Simulation summary

band alignment in G0W0 (on r2SCAN's bands) gives the (010) surface of CoNbO4 (C2/m) (atoms: as cut) a G₀W₀ ionisation potential (IP) of 5.44 eV and a G0W0 electron affinity of 3.61 eV.